Computed values

With r²SCAN, we obtain for the Ti-Nb-Pb compound TiNb₂Pb (#131) a cell volume per atom of 19.0 Å³/atom.